DFT results

DD-r2SCANH with spin-orbit coupling predicts that InPSe₂S₂ (P1) has a computed bandgap energy of 3.3 eV.
As measured, InSb (sphalerite, F-43m) has a band gap of 0.17 eV (300 K, direct). HSE06 with spin-orbit coupling predicts that wurtzite indium monoantimonide has a computed bandgap energy of 0.1 eV.
r²SCAN gives Ta2O3 (R-3) a computed bandgap energy of 0.6 eV.
r2SCAN+rVV10 gives RaBaCe2As4 (Imma) a computed bandgap energy of 0.7 eV.
In experiments on SnS (Pnma), the band gap is 1.08 eV (orthorhombic, single crystal, 300 K, indirect, optical absorption). HSE06+D3 predicts that stannous sulfide (Pnma) has a computed bandgap energy of 0.5 eV.
HSE predicts that K2GaAlSn4 (Cc) has a computed bandgap energy of 0.7 eV.
GGA-PBEsol gives Ti₂Fe₂Ir₂ZnSi (R3̄m) a computed bandgap energy of 0.0 eV.
HSE gives oxonium nitrate (R3) a computed bandgap energy of 5.8 eV.
DD-r2SCANH with spin-orbit coupling predicts that Cu₂InGaO₄ (P3̄m1) has a computed bandgap energy of 2.3 eV.
HSE gives DyInI₃Cl (P2₁/c) (remark: 4f levels left out) a computed bandgap energy of 3.4 eV.
r2SCAN+rVV10 predicts that Mo₈BS₁₆Br₃ (R3) has a computed bandgap energy of 1.2 eV.
HSE predicts that Be12Sn2O15 (P3m1) has a computed bandgap energy of 4.3 eV.